Relaxed structures from a DFT study of Mn on Al's site at the Al core of the perfect 60° dislocation in AlAs (F-43m)

They can include metastable forms and reference structures, such as a clean host or a free molecule. Learned potentials proposed many of the starting structures, and made any amorphous part.

The defect in the dipole's cell (Al287As288Mn, charge +2, net moment 2 μB), relaxed in r2SCAN:
576
Lattice="18.933 -19.7561 -0.9002 22.6942 19.7561 0.4501 0 0 16.0645" pbc="T T T"
As 24.872 -0.424 -0.246
Al 27.134 0.454 -0.247
As 23.031 -3.7 -0.01
Al 18.34 -2.866 -0.02
Al 25.343 -2.859 0
Al 23.196 -6.164 0.125
As 16.088 -3.732 0.077
As 30.325 -3.463 0.148
As 20.652 -16.874 0.213
Al 23.021 -16.03 0.206
As 23.195 -13.565 0.233
Al 25.552 -12.767 0.246
As 25.614 -10.279 0.219
Al 20.941 -9.449 0.216
As 20.885 -6.985 0.152
As 27.962 -6.929 0.183
Al 16.271 -6.186 0.221
Al 30.299 -6.017 0.24
Al 16.132 -16.047 0.278
As 16.288 -13.594 0.332
Al 18.59 -12.743 0.266
As 18.635 -10.284 0.267
Al 27.956 -9.443 0.256
Al 14.074 -9.509 0.381
As 14.02 -7.08 0.376
Al 11.631 -3.076 0.407
As 11.171 -0.685 0.352
As 11.782 -10.303 0.514
Al 32.82 -2.807 0.45
Al 9.45 -6.396 0.625
As 40.444 -0.436 0.618
As 7.132 -7.068 0.731
As 33.404 -0.361 0.742
Al 35.902 0.492 0.676
As 9.442 -4.002 0.751
As 36.505 2.885 0.8
Al 5.14 -2.851 0.874
Mn 30.776 0.588 0.92
Al 32.151 3.958 0.932
Al 34.487 7.04 0.904
Al 8.139 0.364 1.011
As 29.98 2.962 1.045
As 32.171 6.356 1.003
As 5.728 -0.43 1.06
Al 1.195 0.45 1.054
As 8.847 2.761 1.129
Al 29.839 10.272 1.11
As 11.329 6.023 1.247
Al 27.595 7.061 1.188
As 13.672 9.458 1.248
As 27.543 9.489 1.207
Al 11.348 3.491 1.269
Al 25.496 3.728 1.35
As 25.338 6.177 1.298
Al 13.668 6.945 1.308
As 20.682 9.449 1.332
Al 16.021 10.281 1.314
Al 22.99 10.285 1.301
As 23.04 12.746 1.331
As 16.082 12.769 1.316
Al 25.343 13.6 1.286
As 16.262 2.857 1.446
As 18.419 6.16 1.375
Al 20.732 6.987 1.361
Al 18.443 13.569 1.355
As 18.639 16.037 1.416
As 25.52 16.059 1.367
Al 21.016 16.882 1.42
As 23.244 2.857 1.464
Al 18.581 3.698 1.466
As 14.438 -0.501 1.604
As 21.382 -0.431 1.728
As 28.552 -0.303 1.726
Al 16.7 0.413 1.654
Al 23.659 0.419 1.716
As 19.523 -3.705 2.008
As 26.625 -3.654 2.042
Al 21.81 -2.871 1.969
As 24.402 -6.974 2.147
Al 14.937 -2.91 2.078
Al 28.95 -2.724 2.079
Al 19.538 -16.031 2.228
Al 22.045 -12.736 2.241
As 22.104 -10.269 2.226
Al 24.433 -9.45 2.218
As 17.426 -7.002 2.229
Al 19.711 -6.162 2.152
Al 26.73 -6.131 2.17
As 17.207 -16.906 2.27
As 19.719 -13.572 2.267
As 29.12 -10.323 2.282
Al 17.494 -9.456 2.279
As 31.476 -6.896 2.278
Al 15.194 -12.74 2.354
As 15.21 -10.303 2.38
Al 12.872 -6.328 2.403
Al 33.854 -6.134 2.416
As 12.772 -3.906 2.374
Al 10.623 -9.553 2.544
As 34.003 -3.645 2.464
Al 36.44 -2.87 2.524
As 10.598 -7.145 2.605
As 36.955 -0.434 2.65
Al 39.357 0.426 2.628
Al 6.033 -6.236 2.759
Al 8.402 -3.143 2.786
Al 32.576 0.81 2.809
Al 35.513 3.808 2.835
As 6.097 -3.795 2.863
As 33.205 3.138 2.943
As 35.591 6.229 2.899
Al 31.022 7.09 3.035
As 8.886 -0.731 3.078
As 2.289 -0.41 3.052
Al 4.665 0.453 3.073
As 5.232 2.877 3.111
Al 7.659 3.639 3.133
Al 28.837 3.792 3.064
As 28.76 6.229 3.15
As 30.99 9.502 3.096
As 7.781 6.124 3.159
Al 10.152 6.914 3.233
Al 12.507 10.334 3.238
Al 26.409 10.303 3.225
As 12.664 2.791 3.332
As 14.892 6.148 3.338
Al 24.185 6.999 3.309
As 17.195 9.454 3.329
As 24.125 9.452 3.3
Al 19.528 10.274 3.341
As 26.428 12.744 3.279
Al 21.919 13.578 3.349
As 26.637 2.883 3.358
Al 15.021 3.675 3.42
As 21.898 6.159 3.372
Al 17.229 6.98 3.372
As 19.589 12.741 3.358
As 22.122 16.039 3.416
Al 24.457 16.913 3.392
Al 13.233 0.397 3.523
As 19.784 2.864 3.493
Al 22.071 3.704 3.454
Al 27.186 0.484 3.619
As 17.899 -0.432 3.703
As 24.918 -0.42 3.733
Al 20.179 0.42 3.698
As 11.155 -0.829 3.886
As 23.032 -3.697 4.005
Al 18.348 -2.866 3.998
Al 25.345 -2.859 4.003
Al 23.197 -6.162 4.14
As 16.101 -3.738 4.097
As 20.654 -16.873 4.226
Al 23.023 -16.03 4.221
As 23.197 -13.564 4.248
As 25.616 -10.278 4.234
Al 20.941 -9.448 4.232
As 20.886 -6.984 4.167
As 27.968 -6.924 4.199
Al 16.272 -6.19 4.239
As 30.338 -3.443 4.157
Al 16.129 -16.054 4.29
As 16.289 -13.599 4.346
Al 25.554 -12.767 4.259
Al 18.59 -12.744 4.283
As 18.635 -10.284 4.282
Al 27.958 -9.439 4.271
Al 30.303 -5.996 4.258
Al 14.074 -9.504 4.404
As 14.018 -7.075 4.406
Al 11.605 -3.178 4.397
As 11.781 -10.299 4.534
Al 32.845 -2.765 4.462
Al 9.44 -6.413 4.637
As 40.452 -0.437 4.619
As 7.122 -7.078 4.745
As 33.469 -0.338 4.734
Al 35.905 0.453 4.673
As 9.402 -4.021 4.763
As 36.512 2.858 4.811
Al 5.148 -2.852 4.902
Al 34.485 7.045 4.929
Al 32.173 3.966 5.007
As 32.168 6.362 5.033
As 5.733 -0.426 5.092
Al 8.14 0.386 5.113
Al 1.196 0.451 5.059
As 29.934 3.1 5.109
Al 29.834 10.263 5.123
As 8.849 2.775 5.151
Al 27.597 7.045 5.165
As 27.541 9.474 5.208
Al 11.357 3.507 5.309
As 11.329 6.032 5.266
As 25.338 6.171 5.308
Al 13.67 6.948 5.327
As 20.683 9.449 5.349
As 13.673 9.46 5.265
Al 16.021 10.283 5.329
Al 22.991 10.285 5.316
As 23.041 12.747 5.348
As 16.083 12.77 5.328
Al 25.345 13.601 5.305
Al 25.485 3.723 5.362
As 18.419 6.159 5.391
Al 20.733 6.986 5.377
Al 18.443 13.571 5.367
As 18.639 16.039 5.424
As 25.524 16.061 5.388
Al 21.016 16.882 5.43
As 16.262 2.855 5.461
As 23.236 2.853 5.472
Al 18.582 3.696 5.48
As 14.401 -0.505 5.605
As 21.392 -0.433 5.732
As 28.282 -0.377 5.747
Al 16.674 0.407 5.661
Al 23.671 0.419 5.694
As 19.525 -3.706 6.027
Al 21.811 -2.873 5.984
As 26.626 -3.656 6.057
Al 14.924 -2.914 6.077
Al 28.972 -2.768 6.108
Al 30.231 0.936 6.124
Al 19.542 -16.032 6.243
As 22.105 -10.269 6.241
Al 24.434 -9.451 6.233
As 17.427 -7.005 6.246
As 24.402 -6.974 6.163
Al 19.712 -6.164 6.167
Al 26.73 -6.134 6.185
As 17.214 -16.905 6.282
As 19.722 -13.572 6.283
Al 22.047 -12.736 6.257
As 29.121 -10.318 6.298
Al 17.494 -9.459 6.296
As 31.479 -6.89 6.293
Al 15.195 -12.749 6.369
As 15.212 -10.312 6.395
Al 12.863 -6.297 6.424
Al 33.858 -6.131 6.429
As 12.748 -3.868 6.407
As 34.019 -3.645 6.469
Al 36.454 -2.867 6.539
Al 10.626 -9.542 6.562
As 10.597 -7.134 6.623
As 37 -0.439 6.648
Al 39.38 0.424 6.638
Al 6.042 -6.228 6.776
Al 8.436 -3.11 6.817
Al 32.638 0.708 6.841
Al 35.521 3.788 6.842
As 6.127 -3.784 6.883
As 35.593 6.214 6.914
As 33.233 3.07 6.968
As 9.078 -0.74 7.085
As 2.272 -0.408 7.066
Al 4.642 0.457 7.09
As 5.231 2.879 7.126
Al 28.776 3.918 7.117
Al 31.025 7.111 7.06
As 30.992 9.519 7.116
Al 7.658 3.649 7.156
As 7.781 6.131 7.176
As 28.735 6.323 7.182
Al 26.415 10.296 7.235
As 12.672 2.755 7.344
Al 10.152 6.92 7.253
Al 24.188 7 7.322
As 17.194 9.454 7.345
As 24.128 9.453 7.314
Al 12.508 10.338 7.255
As 26.437 12.742 7.293
As 26.617 2.898 7.386
Al 15.014 3.666 7.434
As 14.892 6.142 7.354
As 21.901 6.158 7.386
Al 17.228 6.978 7.387
Al 19.526 10.275 7.357
As 19.585 12.743 7.374
Al 21.915 13.579 7.364
As 22.114 16.041 7.431
Al 24.448 16.914 7.406
As 19.783 2.863 7.508
Al 22.07 3.701 7.47
Al 13.192 0.322 7.554
As 17.896 -0.432 7.707
Al 20.18 0.419 7.703
Al 27.047 0.481 7.696
As 24.822 -0.439 7.765
As 23.026 -3.706 8.022
Al 18.34 -2.867 8.011
Al 25.338 -2.868 8.021
As 16.088 -3.732 8.108
As 20.656 -16.873 8.243
Al 23.023 -16.029 8.238
Al 20.94 -9.451 8.248
As 20.883 -6.988 8.183
As 27.971 -6.92 8.215
Al 23.194 -6.168 8.156
As 30.359 -3.433 8.184
Al 16.138 -16.054 8.306
As 23.198 -13.564 8.264
Al 25.554 -12.765 8.278
Al 18.592 -12.745 8.298
As 18.635 -10.286 8.299
As 25.617 -10.276 8.251
Al 27.959 -9.437 8.288
Al 16.271 -6.186 8.252
Al 30.309 -5.996 8.275
As 16.292 -13.6 8.363
Al 14.074 -9.51 8.414
As 14.02 -7.081 8.408
Al 11.631 -3.075 8.44
As 11.172 -0.684 8.39
As 11.781 -10.304 8.547
Al 32.893 -2.771 8.481
As 40.451 -0.434 8.646
Al 9.449 -6.394 8.657
Al 35.976 0.432 8.685
As 7.131 -7.064 8.764
As 9.442 -4 8.785
As 33.609 -0.385 8.756
As 36.529 2.852 8.823
Al 5.137 -2.85 8.906
Al 34.486 7.039 8.939
Al 8.134 0.364 9.043
Al 32.183 3.953 8.994
As 32.168 6.351 9.044
As 5.721 -0.429 9.092
Al 1.197 0.45 9.085
As 29.917 3.134 9.102
Al 29.837 10.276 9.144
As 8.845 2.761 9.161
Al 27.583 7.074 9.213
As 27.539 9.498 9.237
Al 11.348 3.492 9.301
As 11.329 6.024 9.279
As 25.331 6.181 9.332
Al 13.668 6.946 9.34
As 13.673 9.459 9.28
Al 16.022 10.284 9.345
Al 22.992 10.285 9.331
As 16.082 12.772 9.345
Al 25.342 13.599 9.315
Al 25.471 3.735 9.392
As 18.421 6.16 9.406
Al 20.735 6.987 9.393
As 20.683 9.45 9.364
As 23.039 12.747 9.363
Al 18.442 13.573 9.386
As 18.64 16.04 9.447
As 25.516 16.059 9.398
As 16.266 2.857 9.478
As 23.227 2.857 9.497
Al 18.586 3.698 9.498
Al 21.016 16.885 9.451
As 14.444 -0.499 9.637
Al 16.706 0.414 9.685
Al 23.631 0.421 9.738
As 21.363 -0.437 9.757
As 28.261 -0.375 9.752
As 19.52 -3.708 10.04
Al 21.805 -2.875 10
Al 30.257 0.909 9.951
As 26.62 -3.658 10.074
Al 14.939 -2.909 10.11
Al 28.962 -2.767 10.117
Al 24.434 -9.452 10.249
As 24.401 -6.976 10.179
Al 19.708 -6.166 10.183
Al 26.728 -6.136 10.201
As 17.219 -16.906 10.301
Al 19.545 -16.031 10.261
As 19.722 -13.572 10.299
Al 22.047 -12.736 10.273
As 22.105 -10.269 10.258
As 29.121 -10.322 10.313
Al 17.492 -9.459 10.31
As 17.424 -7.005 10.26
As 31.479 -6.894 10.309
Al 15.193 -12.747 10.382
As 15.209 -10.308 10.411
Al 12.874 -6.326 10.435
As 12.774 -3.905 10.406
Al 33.859 -6.139 10.452
As 34.02 -3.657 10.505
Al 10.625 -9.547 10.576
As 10.599 -7.14 10.637
Al 36.453 -2.869 10.563
As 37.004 -0.442 10.698
Al 39.381 0.423 10.671
Al 6.031 -6.232 10.792
Al 8.4 -3.142 10.818
Al 32.631 0.699 10.754
Al 35.519 3.785 10.843
As 6.094 -3.792 10.895
As 35.593 6.211 10.925
As 33.231 3.059 10.965
As 8.882 -0.729 11.11
As 2.281 -0.409 11.089
Al 4.66 0.453 11.107
As 5.23 2.877 11.144
Al 31.028 7.102 11.073
As 30.992 9.512 11.13
Al 7.658 3.639 11.165
Al 28.78 3.892 11.153
As 7.781 6.125 11.191
As 28.741 6.304 11.204
Al 10.152 6.914 11.265
Al 24.183 7.001 11.349
As 24.124 9.454 11.334
Al 12.507 10.334 11.27
Al 26.406 10.307 11.259
As 26.426 12.747 11.311
As 12.666 2.792 11.364
As 26.612 2.901 11.409
As 14.893 6.148 11.369
As 21.897 6.159 11.407
Al 17.231 6.981 11.403
As 17.196 9.456 11.361
Al 19.528 10.276 11.374
As 19.587 12.745 11.392
Al 21.918 13.581 11.382
Al 24.454 16.913 11.425
As 19.784 2.864 11.53
Al 15.024 3.675 11.452
Al 22.072 3.704 11.499
As 22.117 16.043 11.451
Al 13.236 0.399 11.555
As 17.901 -0.432 11.739
Al 20.18 0.421 11.738
Al 27.059 0.492 11.723
As 24.832 -0.435 11.786
As 11.156 -0.83 11.903
As 23.024 -3.704 12.038
Al 18.348 -2.867 12.031
Al 25.335 -2.866 12.04
As 16.101 -3.739 12.13
As 20.883 -6.987 12.199
As 27.967 -6.926 12.231
Al 23.193 -6.168 12.172
As 30.341 -3.443 12.195
As 20.653 -16.873 12.263
Al 16.136 -16.054 12.317
Al 23.022 -16.03 12.255
As 23.196 -13.565 12.281
Al 25.554 -12.768 12.292
Al 18.591 -12.745 12.313
As 18.634 -10.285 12.314
As 25.616 -10.279 12.266
Al 20.939 -9.451 12.264
Al 27.958 -9.442 12.304
Al 16.272 -6.191 12.271
Al 30.303 -6.005 12.289
As 16.291 -13.6 12.376
Al 14.074 -9.505 12.434
As 14.019 -7.076 12.437
Al 11.606 -3.177 12.428
Al 32.858 -2.783 12.5
As 11.782 -10.302 12.563
Al 9.442 -6.41 12.669
As 33.507 -0.367 12.747
As 40.445 -0.435 12.677
Al 35.924 0.445 12.705
As 7.123 -7.071 12.777
As 9.403 -4.018 12.794
As 36.523 2.854 12.832
Al 5.146 -2.85 12.935
Al 34.487 7.041 12.95
Al 32.197 3.946 12.995
As 5.73 -0.425 13.125
Al 8.137 0.387 13.144
Al 1.192 0.451 13.104
As 29.943 3.118 13.131
As 32.173 6.347 13.058
As 8.849 2.775 13.183
Al 27.582 7.072 13.228
Al 29.834 10.271 13.157
Al 11.357 3.507 13.34
As 11.329 6.031 13.298
As 13.674 9.458 13.296
As 27.536 9.496 13.25
Al 25.344 13.602 13.339
Al 25.492 3.728 13.437
As 18.418 6.159 13.424
As 25.333 6.175 13.352
Al 13.671 6.946 13.359
Al 20.732 6.987 13.412
As 20.683 9.45 13.381
Al 16.022 10.281 13.363
Al 22.991 10.287 13.35
As 23.04 12.748 13.381
As 16.084 12.768 13.366
Al 18.442 13.572 13.406
As 25.522 16.061 13.421
As 16.262 2.855 13.495
As 23.241 2.858 13.52
Al 18.582 3.696 13.516
As 18.637 16.041 13.472
Al 21.013 16.884 13.47
As 14.402 -0.505 13.637
Al 16.674 0.407 13.696
As 21.385 -0.431 13.781
As 28.264 -0.376 13.774
Al 23.66 0.425 13.771
Al 21.811 -2.872 14.021
As 19.525 -3.706 14.06
As 26.618 -3.656 14.091
Al 14.925 -2.914 14.109
Al 28.961 -2.769 14.136
As 24.4 -6.976 14.195
Al 19.712 -6.163 14.2
Al 26.727 -6.136 14.217
Al 30.17 0.98 14.202
As 17.204 -16.904 14.321
Al 19.537 -16.033 14.278
As 19.719 -13.573 14.316
Al 22.045 -12.737 14.29
As 22.104 -10.27 14.274
As 29.12 -10.321 14.33
Al 17.495 -9.457 14.328
Al 24.433 -9.453 14.265
As 17.427 -7.004 14.279
As 31.477 -6.899 14.323
Al 15.198 -12.745 14.397
As 15.213 -10.309 14.426
As 12.748 -3.867 14.438
Al 12.864 -6.296 14.455
Al 33.854 -6.139 14.468
As 34.005 -3.651 14.52
Al 10.629 -9.541 14.592
Al 36.439 -2.868 14.584
As 10.598 -7.133 14.654
As 36.946 -0.429 14.724
Al 39.353 0.427 14.692
Al 6.042 -6.226 14.81
Al 8.436 -3.11 14.848
Al 32.674 0.741 14.778
As 6.128 -3.783 14.915
Al 35.536 3.802 14.852
As 35.595 6.223 14.939
As 33.249 3.087 14.982
As 9.077 -0.74 15.114
As 2.274 -0.409 15.104
Al 4.644 0.456 15.126
Al 31.03 7.114 15.084
As 30.996 9.522 15.143
As 5.23 2.878 15.161
Al 7.658 3.648 15.189
Al 28.84 3.917 15.202
As 7.78 6.13 15.208
As 28.744 6.324 15.217
Al 10.151 6.917 15.285
As 24.127 9.457 15.35
Al 12.507 10.331 15.285
Al 26.413 10.303 15.279
As 26.436 12.746 15.329
As 12.671 2.755 15.375
As 26.668 2.884 15.429
As 14.89 6.142 15.386
As 21.899 6.159 15.422
Al 17.227 6.977 15.42
Al 24.186 7.004 15.364
As 17.194 9.452 15.378
Al 19.526 10.273 15.39
As 19.587 12.741 15.408
Al 21.916 13.578 15.399
Al 24.449 16.913 15.441
As 19.783 2.864 15.545
Al 15.012 3.665 15.467
Al 22.071 3.703 15.513
As 22.116 16.039 15.466
Al 13.191 0.322 15.584
As 17.893 -0.431 15.745
Al 20.177 0.42 15.748
